Calculated properties

As measured, InP (F-43m) has a longitudinal speed of sound of 5.13 km/s (zincblende, 300 K), a transverse speed of sound of 3.1 km/s (zincblende, 300 K) and a Debye temperature of 321 K. DFT-PBE predicts that zinc-blende InP (F-43m, cubic) has a longitudinal sound speed in the polycrystalline material of 4.716 km s⁻¹, an isotropic aggregate V_S of 2.615 km s⁻¹ and a Debye temperature Θ_D from the average sound velocity of 291.0 K.